Computed values

Crystal; Space group; Case; Theory; Remark; Result
LuScB2S6; R-3; -; revTPSS; doubtful: the result may have an error that comes from the set-up or the analysis; harmonic mean of the directional hole effective masses 0.581 m₀
Cs2NaAlCl6; Fm-3m, #225; (001) in-plane biaxial strain of -2%; PBE+D3(BJ); doubtful; harmonic mean of the directional hole effective masses 1.558 m₀
MnZnCl2Br2; C2/m, #12; -; DFT (LDA); doubtful; harmonic mean of the directional hole effective masses 1.035 m₀
Mg3CdHgSSe4; Pm, #6; (001) in-plane biaxial strain of +2.4%; DFT-PBEsol; -; "harmonic mean of the directional hole effective masses 0.238 m₀; strain energy E_s 7.790 meV atom⁻¹; average in-plane normal stress (+ tensile, − compressive) 1.995 GPa"
Ca2HfO4; Pbam, #55; -; BLYP; -; harmonic mean of the directional hole effective masses 1.496 m₀
MgSnO2; P4/nmm; -; DFT (LDA); -; harmonic mean of the directional hole effective masses 1.072 m₀
Ga4P3As; Cm, #8; under uniaxial strain of +3% in the [010] direction; SCAN; -; harmonic mean of the directional hole effective masses 0.188 m₀
Mg4Zn3O7; R3m; at 4 GPa; DFT-PBE; -; harmonic mean of the directional hole effective masses 1.224 m₀